formula	space group	method	result
Ba2OTe	C2/c	HSE06	formation energy -2.28 eV per atom
Al8CuNi4	R-3m	r2SCAN	calculated Eg 0.00 eV
Ba3Br8Pb	I4/mmm	r2SCAN	formation energy -2.16 eV per atom
Au2CsHg2	I4/mmm	r2SCAN+rVV10	shear modulus of elasticity 12 GPa; E 34 GPa